Simulation summary

formula; space group; case; theory; calculated energy gap [eV]
Ba4Ag2N; -; (010) film, about 12 Å thick (on the ordered crystal's own axes), with Pb for the outermost Ba; HSE06 hybrid DFT; 0.00
VMoS₂Se₂; Cm, #8; -; HSE06+D3(BJ); 0.00
HfZrSn₂S₈(1 0 0) slab; I4̄m2, #119; 12.5-Å-thick slab; HSE12; 1.80
Nb₄Cr₄Sn; Imm2, #44; -; vdW-DF3-opt1; 0.00
LaRuGe(1 0 0) slab; P4/nmm, #129; 4.3-Å-thick slab; HISS; 0.00
SrSnS₂(0 0 1) slab; P2₁/m, #11; 11.8-Å-thick slab; DFT (PBEsol); 0.64
Li2CaAg2As2; R-3m; -; r²SCAN+SOC; 0.00
Ce₂Pd₂Pb(1 0 0) slab; P4/mbm, #127; 3.9-Å-thick slab; r²SCAN+SOC; 0.00
Hf₂S₃; -; slab cut parallel to the (010) plane, thickness ≈ 11 Å; HSE06 hybrid DFT; 0.00
ZrCoPt₂(1 0 0) slab; I4/mmm, #139; 7.8-Å-thick slab; HSE06 hybrid DFT; 0.00
MnFeSi; P6̄2m, #189; -; HSE06 hybrid DFT; 0.00
ScPtGe; Pnma, #62; -; HSE06 hybrid DFT; 0.00
NbNi₃; R3̄m, #166; -; HSE06 hybrid DFT; 0.00
Ca₂CdSbBi(1 0 0) slab; Cmc2₁, #36; 9.3-Å-thick slab; HSE06 hybrid DFT; 0.71
AgAuCu2In8; I4/mmm; -; r2SCAN meta-GGA; 0.00
TaNbP₄; P1̄, #2; -; SCAN+rVV10; 0.00